Calculations on the reaction Si-O + H2S → Si-SH + H-O of one molecule with one Si-O bond in Si28B6P4O75 glass (a borophosphosilicate with Si, B and P in the atomic proportions 14:3:2) (at one 1.62 Å bond picked as typical, with the attacked Si bonded to 4 O, and the leaving O to 2 Si at an angle of 136° to the bond) with r2SCAN+rVV10 (remark: this method missed its lab check on reaction energies; the glass is a bond-switching model) yield an energy of the product minus that of the free molecule plus the empty glass of 1.16 eV.
With HSE06 on r2SCAN geometries, we obtain for an O atom (bonded to 4 Zn; 3.70 Å from the defect) at an O vacancy with one H 2.3 Å away (charge -1; as H on metal; the missing O was bonded to 1 In and 4 Zn; the metals nearest to the vacant site are Zn at 1.5 Å, Zn at 1.7 Å, Zn at 2.0 Å, Zn at 2.4 Å and In at 2.4 Å) in amorphous indium zinc oxide with an atomic In:Zn ratio of 1:5 (remark: such values missed their lab check; a learned potential made the glass; it may ionize in a larger cell; metals trap two of the electrons, and in HSE06 such forms are almost never as stable as charge +1; the sign means little, as η is near 1) a C_Q(¹⁷O) of 1.82 MHz.
Calculations on the band of the symmetric Si-C stretch of CH3 bonded to Si (mixed with the symmetric Si-O stretch of O bonded to two Si; one mode per cell) at the reacting site before the step O-SiMe3* + GaMe3 → O-GaMe2* + SiMe4 (earlier: SiMe3(NMe2) binds at O-H and loses NMe2 as HNMe2) on α-cristobalite SiO2(101) slab bearing 4.9 single silanols (≡Si-OH) per square nanometer of surface (1.6 nm² cell) with r2SCAN+rVV10 (remark: less sure, as it couples to atoms that were held) yield a share of the assigned vibration in the band of 72 %.
With PBEsol on HSE06 geometries, we obtain for a Mg–C defect pair (Mg_Hf–C_O) in polar orthorhombic HfO2 [Pca21, no. 29] (charge +1, spin 1/2, on the O site with 3 Hf at a mean 2.10 Å, about C1 symmetry, nucleus: Hf with 7 O at 2.10 to 2.29 Å, 2.99 Å from the atom with the most spin) (remark: the electron may be partly the host's own; the isotropic part lacks core polarization) an isotropic hyperfine coupling constant of ¹⁷⁷Hf of 41.5 MHz and a ¹⁷⁷Hf anisotropic hyperfine parameter b (A∥ = a + 2b) of 2.18 MHz.
Calculations on an I interstitial defect in TaC [Fm-3m, no. 225] (most stable site, I takes a site of C and pushes that atom out, I next to 6 Ta and 12 C, host C displaced off the lattice sites, I taken from I2 gas) with RPBE on rescaled r2SCAN geometries (remark: not checked against measurements; the small cell strains the interstitial, raising its energy) yield a solution energy without ZPE correction of 14.03 eV and an energy of solution corrected for zero-point vibrations using r2SCAN frequencies of 14.07 eV.
With ωB97M-V/C-PCM//B3LYP-D4, we obtain for the wet-etch step in which HF in water breaks the Si-O bond of the SiO2 cluster model Si(OH)3-OSi(OH)2F (3 further explicit waters, etchant at 1 mol/L, associative path) (remark: this method missed its lab check) a relative Gibbs energy of the post-reaction complex (25 °C, separated reactants as zero) of 4.4 kJ/mol.
Calculations on the removal of one surface atom as TiBr3(g) on Br-covered (11.5 per nm²) rearranged C54-TiSi2(001), starting from the bare surface (1.57 nm² cell) with r2SCAN+rVV10 (remark: not checked against measurements; a rebuilt layer, which a real surface needn't reach; an upper bound) yield an energy required for removal at the least strongly held site found, any ligands being taken from the surface of 1.85 eV.
Calculations on a Ti atom (bonded to 6 N at 1.78 to 2.40 Å; bonded to the added N; in the electrode's outer plane) at N on O's site (2.0 Å into the amorphous ZrO2 from the electrode's outer plane) in a stack of TiN(001)/a-ZrO2/TiN(001) (+5.2 O/nm²) with r2SCAN (remark: one small model of the interface) yield a Bader charge on Ti in the ground state of 1.98 e.
Calculations on gaseous MnCp(CO)(OH2) (name: aqua(carbonyl)(cyclopentadienyl)manganese) with ωB97X-D3(BJ) (remark: a ground state's spin is unsure) yield a center-to-ligand d_min(Mn–C) of 1.935 Å, a maximum Mn–C distance (central atom to ligand) of 2.395 Å, a centre-to-ligand Mn–O distance of 2.329 Å, a ∠C–Mn–Cp of 147 deg, a bond angle ∠(C–Mn–O) of 98 deg and a ∠(Cp_cent–Mn–O) of 114 deg.
Calculations on a SnSSe (S-Sn-Se from the bottom) on HfSe2 bilayer with both layers on AbC sites (sites lettered from the bottom, anions in capitals, strained to a common lattice) with rev-vdW-DF2 with spin-orbit coupling (remark: not checked against measurements; rough, as the gap is nearly or fully closed) yield a valence band maximum at the Γ point with respect to the top-surface vacuum level of -5.351 eV, a VBM weight on layer 1 from the bottom of 100 %, a VBM weight on layer 2 from the bottom of 0.00 %, a CBM energy at the M point referenced to the top-surface vacuum level of -5.309 eV, a wavefunction weight on layer 1 from the bottom at the conduction band edge E_c of 23 % and a wavefunction weight on layer 2 from the bottom at the conduction band edge E_c of 77 %.
Calculations on an Ag-on-Al substitution in AlGa3P4 [P-43m, no. 215] (an ordered alloy) with r2SCAN (remark: this charge state isn't settled) yield a Q_Bader(Ag), q = 0 of 0.18 e.
With optB88-vdW//rev-vdW-DF2, we obtain for AlH3(N(CH3)3) adsorbed on Al-terminated RuAl(100) precovered with 13.0 F per nm² (1.07 nm² cell) (remark: the same calculation in rev-vdW-DF2 missed its lab check on clean surfaces; the layer rearranges into a higher form than its reference, and a lower one may exist; an adsorbed state may be short-lived) an E_ad (negative = bound) of -2.12 eV and a weakening of adsorption relative to the clean surface (positive if weaker) of -0.04 eV.
With ωB97M-V/SMD//B3LYP-D4 with 12 explicit outer waters, we obtain for the aqueous equilibrium [Ru(C2H7NO)2(H2O)2]³⁺ ⇌ [Ru(C2H6NO)(C2H7NO)(H2O)2]²⁺ + H⁺ (ligand, in any protonation state: ethanolamine) (remark: this method missed its lab check; the method's mean absolute error on like measurements is 1.6 log units; a structure keeps a stray imaginary mode) a pKa value at 25 °C of 0.1 and a Δ_rG° at 25 °C of 0.8 kJ/mol.
Calculations on a surface Ti atom (bonded to 5 O, and to Cl of the adsorbate; 1.3 Å below the adsorbate-free surface's top heavy atom; one of 2 alike) beside the adsorbed product of the step Si2Cl6 → SiCl3* + SiCl3* (SiCl3 = trichlorosilyl) on bare r-TiO2(110) (rutile phase) (coverage 0.87 per nm²) with PBEsol ΔSCF on r2SCAN+rVV10 geometries (remark: its lab check passed, but had no case like this; its calibration, in a metal, may not carry over; the product may have lower forms; less sure, as electrons probably drifted into a level that the hole pulls down; less sure for a transition metal in a compound) yield a Ti 2p3/2 binding energy (referenced to the vacuum level of the adsorbate-free surface, calibrated to one measured line) of 463.20 eV.
With LAK on r2SCAN geometries, we obtain for an O atom (bonded to 4 Zn; 3.08 Å from the defect) at interstitial H (charge +1; as a hydroxyl; nearest metals Zn at 2.4 Å, In at 2.6 Å, In at 2.7 Å, Zn at 2.9 Å and Zn at 3.0 Å) in amorphous indium gallium zinc oxide with an atomic ratio of In:Ga:Zn = 1:1:2 (remark: such values missed their lab check; a learned potential made the glass) a C_Q(¹⁷O) of 2.39 MHz.
With transition-state theory on HSE06-D3(BJ)//r2SCAN+rVV10, we obtain for the reaction SiH2Cl* → SiHCl* + H* (decomposition of an adsorbed fragment; the group's H moves to a surface Si atom that is three or more bonds from its site, and its Si atom bonds to a surface Si atom that is two bonds from its site) at the two atoms of one dimer (Si-SiH2Cl and Si-Cl) on clean Si(001)-(2×1) apart from the reaction site (2.36 nm² cell) (remark: r2SCAN+rVV10 missed its lab check on barriers; a bare dimer is flat rather than buckled in some state; a spin crossing wasn't calculated; may be too high, as neighbouring dimers tilt alike at a saddle; the reference surface relaxed to a lower form) a lg(k/s⁻¹) at 400 °C of 5.1.
With r2SCAN ΔSCF on r2SCAN+rVV10 geometries, we obtain for an S atom (bonded to 4 F, and to 2 Ru of the surface) of intact adsorbed SF4 on Ru(0001), with a quarter layer of O in hcp hollows (2×2) (coverage 0.99 per nm²) (remark: its lab check passed, but had no case like this; at best metastable, as a reacted form is lower; a bond of the surface opens) a S 2p3/2 BE (vs. E_F, one-point calibration to experiment) of 166.71 eV.
With ωB97M-V/SMD//B3LYP-D4, we obtain for the wet-chemical oxidation of the Si-H bond in a Si(SiH3)3-H cluster representing silicon by aqueous HO2⁻ (no further explicit waters, etchant at 1 mol/L, multistep oxidation) (remark: this method missed its lab check; no saddle was found, so a constrained structure stands in for it; in ωB97M-V/SMD it lies below a neighboring minimum, so is no barrier from that side; with so few waters the separated reactants lie too high, so the etchant seems too reactive) a Gibbs free energy change at 25 °C from the separated reactants to transition state 1 (Si-O bond-forming step) of 22.7 kJ/mol.
With r2SCAN on r2SCAN+rVV10 geometries, we obtain for the reaction Si-O + HBr → Si-Br + H-O of one molecule with one Si-O bond in amorphous MgSiO3 (at one 1.64 Å bond picked for a low transition state, with the attacked Si bonded to 4 O, and the leaving O to 2 Si and 1 Mg at angles of 124° and 130° to the bond) (remark: not checked against measurements; a learned potential made the glass; other bonds change too; the search is unsure in glasses with a metal) an E(pre-reaction complex) − E(empty glass) − E(free molecule) of 1.32 eV.
Calculations on AlP (F-43m) at 6.25% Cd occupancy of the Al site (1.5×10²¹ Cd atoms per cm³) (periodic array of neutral dopants, at the undoped r2SCAN lattice, no spin-orbit coupling) with LAK on r2SCAN geometries (remark: the same calculation in HSE06 missed its lab check) yield a calculated change in E_g on adding as many holes to the undoped host in jellium of 0.050 eV, a m*_h,opt of the undoped host at matched carrier density with jellium compensation of 0.698 m0 and an unscreened plasma frequency ħω_p (undoped host, same hole density, compensating jellium) of 1.73 eV.
With optB88-vdW//rev-vdW-DF2, we obtain for SiHCl2 adsorbed on a Co/Si-terminated CoSi(100) slab already carrying 1.3 iPr-amd per nm² (1.56 nm² cell, iPr-amd: N,N'-diisopropylacetamidinate) (remark: the same calculation in rev-vdW-DF2 missed its lab check on clean surfaces) an energy of formation from HCl(g), SiH4(g) and H2(g) of -3.28 eV.
With HSE06//r2SCAN+rVV10, we obtain for initially bare rutile GeO2(110), after adsorbing 1.9 HCl per nm² (1.07 nm² cell) (remark: sensitive to the slab's thickness) a highest occupied state of the slab's upper half relative to the vacuum level of -9.03 eV and a LUMO level of the upper half of the slab relative to vacuum of -4.78 eV.
With PBEsol ΔSCF on r2SCAN+rVV10 geometries, we obtain for a C atom (bonded to 3 H and N; one of 2 alike) of intact adsorbed HNMe2 on bare Ge(100), with buckled dimers (p(2×2)) (coverage 0.78 per nm²) a C 1s binding energy (referenced to the vacuum level of the adsorbate-free surface, calibrated to one measured line) of 291.00 eV.
Calculations on an O atom (bonded to 3 Hf at 2.00 to 2.29 Å; 2.4 Å from the defect's centre; 1.7 Å into the amorphous HfO2 from the interface) at interstitial H (charge -1; 0.4 Å into the amorphous SiO2 from the interface) in a stack of a-HfO2/a-SiO2 stack with r2SCAN ΔSCF on HSE06 geometries (remark: atoms' shifts narrowly missed their lab check; one small model of the interface; includes a wider rearrangement of the stack; not converged with the cell's size) yield a defect-induced shift in the O 1s binding energy of the same atom of -1.56 eV.